Calculations on Re3LaSi2 (P6/mmm, #191) (+3% (0001) biaxial strain) with PBE yield a computed energy band gap of 0.00 eV.
Calculations on TiGeSi2N4O2 (P1, #1) with HSEsol yield a computed energy band gap of 4.01 eV.